First-principles data

Formula  Space group  System  Theory  Result
Ba3Al2Ge2 (barium aluminum germanide)  Immm  (100) surface, 8.6 Å slab  DFT (r2SCAN)  average DOS within approximately ±0.2 eV of the Fermi level 0.878 states/eV per atom
Ga3AlN3P  R3m  -  DFT (r2SCAN)  heat of formation -0.6 eV atom⁻¹
Zr-Au compound Zr8Au  I4/mmm  -  hybrid DFT (HSE06)  average DOS within approximately ±0.2 eV of the Fermi level 0.979 states/eV per atom
Mo-Pt compound MoPt2  Cmcm  W on the Mo site (W(Mo)), on 1 of 12 sublattice sites  DFT (PBEsol)  average DOS within approximately ±0.4 eV of the Fermi level 0.570 states/eV per atom
IrPt2S6 (iridium platinum sulfide)  C2/m  -  rVV10  average DOS within approximately ±0.2 eV of the Fermi level 0.478 states/eV per atom
PtSeTe  P3m1  neutral Se on the Pt site (Se(Pt)) (site 2 of 5), supercell size: 45 atoms  r²SCAN+D3(BJ)  average DOS within approximately ±0.4 eV of the Fermi level 0.318 states/eV per atom
Li2RaSiS4  I-42m  (100) surface, 6.6 Å film  DFT (r2SCAN)  calculated bandgap energy 3.2 eV
zincblende MnTe  -  -  SCAN+rVV10  total magnetic moment per atom 2.5 Bohr magnetons per atom
AlPSiS  -  neutral S on the P site (S(P)) in a sheet, supercell size: 48 atoms  r²SCAN+D4  highest spin magnetic moment among all atomic sites 0.042 Bohr magnetons
BiGaSe3 (bismuth gallium selenide)  P2_1/m  (010) surface, 3.9 Å slab  DFT (r2SCAN)  electron affinity 3.6 eV
TiAu2  I4/mmm  Fe substituting for Ti, 1 in 9  DFT (r2SCAN)  unit-cell edge length a 3.430 angstrom; cell length c 8.558 angstrom; avg. dopant–NN distance (10 neighbors) 2.811 angstrom; lattice volume change on a per-atom basis -0.515 %
NiNb2S6 (nickel niobium sulfide)  C2/m  2D sheet, 2 layers thick  r²SCAN+rVV10  average DOS within approximately ±0.2 eV of the Fermi level 0.160 states/eV per atom